Computed values

## wurtzite Al$_{0.86}$Sc$_{0.14}$N(0001) capacitor with short-circuited Ta(111) electrodes, 8 cation planes thick, ordered alloy with zigzag chains of the rarer cation, bcc Ta strained to fit the film, abrupt single-domain model, planes counted from the interface that the polarization points away from
r2SCAN+rVV10 results
remark: not checked against measurements; an electrode reconstructed
electronic density of states D(E$_F$) in cation layer 1: 0.013 per eV per cation
electronic density of states D(E$_F$) in cation layer 2: 0.0013 per eV per cation
electronic density of states D(E$_F$) in cation layer 3: 0.00015 per eV per cation
electronic density of states D(E$_F$) in cation layer 4: 3.4e-05 per eV per cation
electronic density of states D(E$_F$) in cation layer 5: 0.00014 per eV per cation
electronic density of states D(E$_F$) in cation layer 6: 0.00074 per eV per cation

## wurtzite-phase AlN(0001) film with top and bottom WSi$_2$(110) electrodes shorted together, 8 cation planes thick, tetragonal WSi2 strained to fit the film, abrupt single-domain model, polarized from bottom to top, with one N vacancy in the outermost layer at the bottom interface, one per 75 Å², neutral cell, planes counted from the interface that the polarization points away from
r2SCAN+rVV10 results
remark: not checked against measurements; an electrode reconstructed
electronic density of states D(E$_F$) in cation layer 1: 0.0090 per eV per cation
electronic density of states D(E$_F$) in cation layer 2: 0.00054 per eV per cation
electronic density of states D(E$_F$) in cation layer 3: 5.7e-05 per eV per cation
electronic density of states D(E$_F$) in cation layer 4: 9.9e-06 per eV per cation
electronic density of states D(E$_F$) in cation layer 5: 3.2e-05 per eV per cation
electronic density of states D(E$_F$) in cation layer 6: 0.00044 per eV per cation